Computed values

Within HSE12s, Ac1 Ag1 Bi2 Li2 [No. 164] is found to have a computed smallest direct gap of 0.871 eV.